Computed values

Ti2Mo2GeSi [P4mm] by LAK -> density of states within about 0.2 eV of the Fermi energy 0.594 states/eV per atom
monoclinic ThAgLiCs2O4 [Cm] by HSE06 -> atomic volume 19.4 Å3/atom